Calculated properties

chalcopyrite SnBeAs2, (110) facet | the study of adsorption in HSE06+D4 (starting from r²SCAN's structures) | adsorption energy ΔE_S calculated with HSE06+D4: -0.34 eV
BeAgCu3Y (#160), (0001) facet | the study of adsorption in HSE06+D4 (starting from r²SCAN's structures) | adsorption energy ΔE_S calculated with HSE06+D4: -3.56 eV
stannite-type copper cadmium tin sulfide, (102) facet | the study of adsorption in HSE06+D4 (starting from r²SCAN's structures) | adsorption energy ΔE_S calculated with HSE06+D4: 0.40 eV
terbium(III) telluride (Tb2Te3) (#70), (001) facet | the study of adsorption in HSE06+D4 (starting from r²SCAN+rVV10's structures) | adsorption energy ΔE_S calculated with HSE06+D4: -0.29 eV
Cs5GeAs3 (#62), (001) facet | the study of adsorption in HSE06+D4 (starting from r²SCAN's structures) | adsorption energy ΔE_S calculated with HSE06+D4: -1.53 eV
HfGe2 (Cmcm), (010) surface, slab: large | the study of adsorption in HSE06+D4 (starting from r²SCAN's structures) | adsorption energy ΔE_S calculated with HSE06+D4: -1.44 eV
Zn4NiZr (#160), (10-11) facet, slab: large | the study of adsorption in HSE06+D4 (starting from r²SCAN's structures) | adsorption energy ΔE_S calculated with HSE06+D4: -2.31 eV
Bi2Pd8Sb (#12), (51-1) facet | the study of adsorption in HSE06+D4 (starting from r²SCAN's structures) | adsorption energy ΔE_S calculated with HSE06+D4: -1.529 eV